{"compound": "cesium bismuth gold fluoride Cs2BiAuF6", "space_group": "Fm-3m", "method": "r²SCAN+rVV10", "calculated smallest direct gap [eV]": 2.27}
{"compound": "cesium thallium tantalum sulfide Cs2TlTaS4", "space_group": "P2_12_12", "method": "HSE06 hybrid DFT", "calculated smallest direct gap [eV]": 3.59}